First-principles data

We ran MACE-MPA-0 (machine-learned potential) on RuB2-type OsB2 ((010)-plane biaxial strain: -1.2%) and found that its strain energy Es is 4.947 meV/atom and its ⟨σ∥⟩ (tension positive) is -7.559 GPa.
We ran rigid-ion Morse (force field) on lime (CaO) ((001)-plane biaxial strain: +2.4%) and found that its strain energy Es is 13.03 meV/atom and its ⟨σ∥⟩ (tension positive) is 5.933 GPa.
When γ-TiAl ((001)-plane biaxial strain: +3%) is calculated with MEAM (force field), the strain energy Es is 5.715 meV/atom and the ⟨σ∥⟩ (tension positive) is 1.276 GPa.
When InAlN2 in P3m1 (-3.6% biaxial strain in the (10-10) plane, other dimensions held) is calculated with CHGNet 0.3.0 (machine-learned potential), the strain energy Es is 41.52 meV/atom and the ⟨σ∥⟩ (tension positive) is -15.05 GPa.